At the WC level, RbAuTe (space group P63/mmc) shows a computed bandgap of 0.0 eV.
At the SCAN+rVV10 level, the (11-20) surface of CsCaSbBr6 (space group P312) (14.7 Å film) shows a computed bandgap of 3.3 eV.
According to PBEsol, Cd3AlGa2Bi3Te3 (space group Cm) has a computed bandgap of 0.0 eV.
According to HSE06, Ba2Bi5As (space group Cm) has a computed bandgap of 0.0 eV.
At the LDA level, the (100) surface plane of MgPdGa (space group Pnma) (8.7 Å slab) shows a computed bandgap of 0.0 eV.
According to HSE12s, the (100) surface plane of ordered Mg0.4Cd0.6S (space group I-4m2) (6.1 Å slab) has a computed bandgap of 3.1 eV.
At the HISS+SOC level, the (101) surface plane of BaInAlTe4 (space group P4/nbm) (8.1 Å slab) shows a computed bandgap of 2.1 eV.
At the HISS level, the (0001) surface plane of Fr2RbSb (space group P63/mmc) (18.0 Å slab) shows a computed bandgap of 0.5 eV.
According to HSE06, a (001)-oriented film of Ca8Mg2Rh (film thickness ~13 Å, plane indexed on the ordered lattice, Ba replacing the outermost Ca atoms) has a computed bandgap of 0.0 eV.
According to HISS, the (11-20) surface of Hf3NbN4 (space group R-3m) (7.9 Å film) has a computed bandgap of 0.0 eV.
According to HISS, NaBH3 (space group P-1) has a computed bandgap of 6.5 eV.
According to PBEsol+DMFT, TiPSe4 (space group P2/m) has a computed bandgap of 0.0 eV.
According to HSE06, Ca4GeTe3Se2 (space group P1) has a computed bandgap of 2.5 eV.
According to HSE06, SrIn8 (space group I4/mmm) has a computed bandgap of 0.0 eV.
According to HISS, the (10-10) surface plane of Ta2Mn3Si (space group P63/mmc) (8.3 Å slab) has a computed bandgap of 0.0 eV.
In the lab, In0.5Al0.5N (alloy, wurtzite, P63mc) shows an optical gap of 2.56 eV (film, sputtered on sapphire, degenerate n-type 10^20-10^21 cm-3, Burstein-Moss shifted). At the MVS level, the (010) surface plane of ordered In0.5Al0.5N (space group Pna21) (16.6 Å slab) shows a computed bandgap of 2.1 eV.